Au2AgCu2Sn2 (C2/m, no. 12) was studied in r2SCAN, where its mean bond length between the Sn site and its 13 nearest neighbours equals 3.093 angstrom.